LiBaH3 (Pm-3m) by r²SCAN+rVV10 -> net spin moment 0.00 μB per atom
ThGaTe (P4/nmm, no. 129) by r²SCAN+rVV10 -> heat of formation -0.92 eV atom⁻¹
TeClF5 (P1, no. 1) by r²SCAN+rVV10 -> heat of formation -1.95 eV atom⁻¹
H2N–Si–Si–CH3 surface dimer under +0.5% strain by GGA-PBE -> strain and crowding energy E_strain+crowding 0.19 eV per dimer, IP 3.71 eV
SnTa3KSb4 (P6/mmm, no. 191) by r²SCAN+rVV10 -> crystal density 7.64 g/cm^3, signed distance to the hull of all other phases (positive above) 55 meV atom⁻¹, cohesive energy per atom 4.74 eV atom⁻¹, DOS at the Fermi level 0.23 per eV per atom
KPmF4 (P4/mmm) by PET-OMat corrected by r²SCAN, by classical dynamics -> log F-ion conductivity (or upper bound) of the defect-free crystal at 800 K -1.94 log₁₀ of S/cm
IrRh2Re (P6_3/mmc, no. 194) by r²SCAN -> calculated VBM–CBM gap 0.00 eV
Mo3S6Br2 (Amm2) by DD-r²SCANH with spin-orbit coupling -> calculated VBM–CBM gap 1.46 eV